Simulation summary

Compound; System; Functional; Total intrinsic atomic orbital charge on the outer waters [e]
aqueous [Sr(C10H12N2O8)(H2O)3]²⁻; "tricapped trigonal prismatic, singlet, ligand bound by 2 amine N and 4 carboxyl O; ligand, in any protonation state: ethylenediaminetetraacetate"; ωB97M-V/SMD//B3LYP-D4 with 12 explicit outer waters; -0.50